An O atom (bonded to 2 Ga and 1 Zn; 3.10 Å from the defect) at an O vacancy holding one H (charge +1; as H on metal; the missing O was bonded to 3 In and 1 Ga; nearest metals Ga at 1.9 Å, In at 2.5 Å, In at 2.5 Å, In at 2.6 Å and Ga at 3.3 Å) in low-density a-InGaZnO4 (ρ = 5.53 g/cm³) was studied in r2SCAN (remark: not checked against measurements; a learned potential made the glass; without the cell's charged background, about 0.2 eV higher per unit of positive charge; with the core hole its sign may differ), where its initial-state O 1s binding-energy shift (relative to its element's mean in the defect-free film) equals 0.12 eV and its initial-state O 1s binding-energy shift (relative to the same atom without the defect) equals -0.04 eV.